First-principles data

r²SCAN+rVV10 predicts that orthorhombic strontium imide (Pnma) has a ρ of 4.11 g/cm3 and an atomisation energy per atom of 3.87 eV per atom.
PBEsol gives HfO2: polar orthorhombic HfO2 with 1 La, 1 O, 1 Y and 2 H added, and 2 Hf removed, in charge state −2, structure cc9711 an energy relative to the starting structure of -0.05 eV.
r²SCAN (on a learned potential's structures, which DFT didn't relax again where its forces were small, with any size correction from that potential's own relaxations) gives cubic PtIn6Ga2O8 (platinum indium gallium oxide) (Fm-3m) an Em(Cu_i) of 0.44 eV.
r2SCAN meta-GGA predicts that interstitial H in RuAl6 (Cmcm) has an interstitial hydrogen binding energy of -0.51 eV, a relaxation volume of one H interstitial of 1.9 Å^3 and a ΔM_tot of the cell on adding one H atom of 0.00 Bohr magnetons.